First-principles data

Calculations on a Si dangling bond (backed by three C) near the interface of nitrided SiO2 on the polar faces of 4H-SiC (0.7 Å into the 4H-SiC from interface 1, the Si face, (0001), of 4H-SiC against nitrided SiO2, total charge +1, reaction: Si-H + H on an anion → bare Si + H2) with r2SCAN (remark: one path at one site in one model; the same calculation in HSE06 missed its lab check) yield an energy of the initial state relative to the neutral dangling bond alone, H2 in the gas and a hole at the valence edge of 4H-SiC of -2.24 eV, an energy of the transition state relative to the neutral dangling bond alone, H2 in the gas and a hole at the valence edge of 4H-SiC of -1.16 eV and an energy of the final state relative to the neutral dangling bond alone, H2 in the gas and a hole at the valence edge of 4H-SiC of -1.24 eV.